Compound; Space group; System; Theory; Remark; Result
non-crystalline SiC hydrogenated to 42 at.% H (cell formula Si₄₀C₄₄H₆₀); -; reaction Si-C + HBr → Si-Br + H-C of one molecule with one Si-C bond, one 1.89 Å Si–C bond selected for low product energy, attacked Si with 4 C neighbours, leaving C with 1 H and 3 Si neighbours at 84°, 113° and 116° to the bond; r2SCAN+rVV10; "this method missed its lab check on reaction energies; the glass is a bond-switching model"; reaction energy relative to the gas-phase molecule and the pristine glass (negative = exothermic) -1.53 eV
bare Pnma-NiSi(010) (shortest cell edge along b); -; "surface Ni atom (bonded to 4 Si, and to N of the adsorbate; 0.3 Å above the adsorbate-free surface's top heavy atom) beside reacted Ta(NMe2)5 (split into C8H24N4Ta (on Ni and Si) and C2H6N (on Ni and Si)), at a coverage of 0.44/nm²"; r2SCAN on r2SCAN+rVV10 geometries; "the thin slab distorts; the surface is metastable, as it has a lower form; other products may be lower"; "Bader charge on Ni in the ground state -0.46 e; final-state Bader charge of Ni, including the core-hole charge -0.06 e"
hydroxylated α-cristobalite SiO₂(101) (single silanols, 4.9 OH/nm²); -; "band of the O-H stretch of hydrogen-bonded OH bonded to Si (the lower in wavenumber of 2 such; one mode per cell) at the reacting site after the step Hf-O-H* + GaMe3 → Hf-O-GaMe2* + CH4 (earlier: HfCl4 binds at O-H and loses Cl as HCl, then H2O replaces the grafted group's Cl with OH, releasing HCl (three times)), cell area 1.6 nm²"; r2SCAN+rVV10; the product may have lower forms; "average length of the bonds undergoing the stretching vibration 0.998 Å; Cartesian IFC between the bonded atoms in the bond direction 33.6 eV/Å²; length of the H···O hydrogen bond 1.65 Å"
gaseous Mn2(CO)10; -; name: dimanganese decacarbonyl; r2SCAN-D4//ωB97X-D3(BJ); the double hybrid and the other functionals disagree; adiabatic IP 8.16 eV
cadmium(II) selenide (CdSe); No. 216; under (111)[1-10] shear, all other stress components relaxed; HSE06 on r2SCAN geometries; on a coarse k-mesh that may miss the band edges; Eg at the highest stress reached with r2SCAN 0.98 eV
missing O atom near the interface of amorphous HfO₂ with amorphous In₂O₃; -; 5.4 Å from interface 1 in a-HfO₂, coordinated by 2 Hf; r²SCAN; "one site in one model; shallow levels aren't counted; a nearby site is lower; a lower state of another sort isn't counted; a lower structure may be missing"; stable defect charge from VBM to CBM of amorphous In₂O₃ 2 e
monolayer WSe₂; -; one impact of a neutral 25 eV Kr atom, 0° (normal) incidence, 0.51 Å from Se at the surface top and 1.48 Å from W 1.7 Å below the top, 0 K, depth below the topmost host atom, negative for positions above it; r2SCAN molecular dynamics; one trajectory, not a mean; "depth of the projectile at t = 1.3 fs -3.95 Å; depth of the projectile at t = 9.8 fs -3.30 Å; depth of the projectile at t = 18.5 fs -2.65 Å; depth of the projectile at t = 27.4 fs -2.01 Å; depth of the projectile at t = 38.8 fs -1.40 Å; depth of the projectile at t = 41.7 fs -1.31 Å"
amorphous phase of In-Ga-Zn-O with 2:3:1 cation stoichiometry; -; Ga atom (bonded to 4 O at 1.80 to 1.90 Å), undefected host, quenched structure no. 6; r2SCAN with semicore states; "such values missed their lab check; a learned potential made the glass"; ⁷¹Ga quadrupole coupling C_Q (eQV_zz/h) 29.4 MHz
gaseous ZrF2(NMe2); -; name: (dimethylamido)difluorozirconium; G0W0@ωB97X-D3(BJ)//ωB97X-D3(BJ); not checked against measurements; "EB of occupied level 7 (numbered from the HOMO, degenerate levels grouped) 14.4 eV; EB of occupied level 8 (numbered from the HOMO, degenerate levels grouped) 14.7 eV; EB of occupied level 9 (numbered from the HOMO, degenerate levels grouped) 15.2 eV; EB of occupied level 10 (numbered from the HOMO, degenerate levels grouped) 15.7 eV; EB of occupied level 11 (numbered from the HOMO, degenerate levels grouped) 16.0 eV; EB of occupied level 12 (numbered from the HOMO, degenerate levels grouped) 16.3 eV"
diamond (carbon); -; Zr_C center, ground-state structure at each charge state q; r²SCAN; -; "lowest principal value of the elastic dipole tensor for q = -1, EF = E_VBM (positive = expansive) 44.0 eV; middle eigenvalue of the elastic dipole tensor, charge state -1, EF at the valence band maximum (positive for lattice expansion) 44.0 eV; largest principal elastic dipole component, q = -1, Fermi level referenced to and set at the VBM (positive sign for lattice dilation) 54.3 eV"
amorphous In-Ga-Zn oxide (In:Ga:Zn = 4:1:1); -; "O atom (bonded to 4 In; 2.71 Å from the defect) at two interstitial H from a split H2 (charge 0; as one H on metal and a hydroxyl; the metals nearest to either H are In at 1.8 Å, In at 2.6 Å, In at 2.6 Å, In at 2.6 Å and In at 2.7 Å)"; LAK on r2SCAN geometries; "such values missed their lab check; a learned potential made the glass"; NQCC C_Q for ¹⁷O 1.57 MHz
the aqueous cleavage of the Si-O bond of Si(OSiH3)(OH)2-OH (a cluster model of SiO2) by F⁻ with NH4⁺; -; 3 further explicit waters, etchant at 1 mol/L, its parts already together, associative path; LC-ωPBE-D3(BJ)/SMD//B3LYP-D4; this method missed its lab check; G(product complex) − G(separated reactants) at 25 °C 22.2 kJ mol⁻¹
a-InGaZnO₄ (cooling rate 3 K/ps); -; Ga atom (bonded to 5 O at 1.88 to 2.04 Å), undefected host, quenched structure no. 6; r2SCAN with semicore states; "such values missed their lab check; a learned potential made the glass; the sign means little, as η is near 1"; ⁷¹Ga quadrupole coupling C_Q (eQV_zz/h) -14.5 MHz
HO₂⁻ attack on the Ta-N bond of TaO(OH)₂-NHTaO(OH)₂ in water, with the O-O bond of HO₂⁻ kept intact (cluster model of an oxidised Ta nitride surface); -; 3 additional explicit waters, etchant concentration 1 mol/L, via initial coordination of the entering group to the metal; ωB97M-V/SMD//B3LYP-D4; "this method missed its lab check; includes the metal's uptake of water; the metal may hold too few waters; forms with a further bridge, which can be much lower, were left out"; "electronic energy ΔE of the first TS (formation of the tantalum-oxygen bond) with the isolated reactants as zero -234.6 kJ mol⁻¹; electronic energy change from the separated reactants to the first intermediate (metal bearing a new group other than water, bond still intact) -254.3 kJ mol⁻¹; second-step (H transfer) transition-state electronic energy relative to the reactants at infinite separation -242.2 kJ mol⁻¹; relative electronic energy of intermediate 2 with the bond uncleaved and a new ligand other than water at the metal center (separated reactants = 0) -272.8 kJ mol⁻¹; electronic energy change from the separated reactants to transition state 3 (hydrogen transfer) -272.2 kJ mol⁻¹"
rutile SnO₂(110), hydroxylated with 4.7 terminal OH/nm² and 4.7 bridging OH/nm²; -; reaction O-H* + Sn(NEtMe)4 → O-Sn(NEtMe)3* + HNEtMe (first ligand exchange), 1.29 nm² surface cell; r2SCAN+rVV10; "this method missed its lab check on barriers; a barrierless path may exist; a lower path may exist; other bonds change too; sensitive to the slab's thickness"; overall energy barrier including desorption (largest rise from any state to a later one) 1.01 eV
reactant complex of the gas-phase oxygen transfer IrCl₃ + N₂O → IrOCl₃ + N₂; -; total spin 1; r2SCAN-D4//ωB97X-D3(BJ); "not checked against measurements; strong spin-orbit coupling is left out"; enthalpy relative to the separated reactants at 298 K -35.5 kJ mol⁻¹
the reaction CH3CH(CH3)C(CH3)CH3* → CH3C(CH3)C(CH3)CH3* + H* on Al/Ru-terminated RuAl(110); -; -; optB88-vdW//rev-vdW-DF2; the same calculation in rev-vdW-DF2 missed its lab check; energy barrier for the surface reaction from the adsorbed initial state 0.02 eV
unsupported (-111) nanosheet comprising 6 cationic layers of m-ZrO₂ (P21/c); -; clean surfaces, 1 Be substituting for Zr and 1 O vacancy per 44 Å² cell, dopants in the surface cation layer; PBEsol on r2SCAN+rVV10 geometries; the same calculation in r2SCAN+rVV10 missed its lab check; ΔE_seg(Be) relative to the middle of the film, < 0 if favorable -1.881 eV per Be
cubic yttrium sesquioxide; No. 206; Sb_Y center, 6-fold O-coordinated Y site, mean distance 2.28 Å, total magnetic moment 0 μB for q = 0 and 1 μB for q = -1, metastable configuration for q = 0; DD-r2SCAN; "one charge is never the lowest (negative U); the host also self-traps holes; such values missed their lab check"; vertical photoluminescence energy for hole capture at charge -1 3.19 eV
gas-phase dissociative ionization e⁻ + Hf(allyl)(NMe2)3 → Hf(NMe2)3⁺ + allyl + 2 e⁻; -; -; PBE0-D3(BJ)//ωB97X-D3(BJ); not checked against measurements; thermochemical threshold at 0 K 8.10 eV
adsorbed N₂H₄ on Rh(111) with preadsorbed F at 11.9 atoms/nm²; -; surface cell area 1.01 nm²; optB88-vdW//rev-vdW-DF2; the same calculation in rev-vdW-DF2 missed its lab check on clean surfaces; "surface binding energy of the adsorbate, Eb (negative if bound) -3.26 eV; change in adsorbate binding energy from the clean surface (positive = weakened, negative = strengthened) -1.73 eV"
reaction of Ta(CH₃O)₅ with SiH₄ to form Ta(CH₃O)₄(SiH₃) and CH₃OH in the gas phase; -; -; PBE0-D3(BJ)//ωB97X-D3(BJ); not checked against measurements; ΔH of reaction at 298 K 112.6 kJ mol⁻¹
oxygen vacancy in amorphous mixed In–Si oxide, metal ratio In:Si = 5:1; -; 4-site average, local environment of the O site: 3 In; HSE06; "a learned potential made the glass; probably too shallow; leaves out levels buried in the valence band; some of its traps are shallow in r2SCAN, and may ionise in a larger cell"; filled KS defect level vs. CBM, q = 0 -1.00 eV
aqueous cleavage of the Al-O bond of [Al(OH)3-OSi(OH)3]⁻ (a cluster model of a silicate of Al) by water; -; microsolvated by 3 additional waters, hydrolysis in pure water; ωB97M-V/SMD//B3LYP-D4; "this method missed its lab check; includes the metal's uptake of water; the metal may hold too few waters; forms with a further bridge, which can be much lower, were left out"; Eel(TS) − ΣE_el(isolated reactants) for Al–O cleavage -5.0 kJ mol⁻¹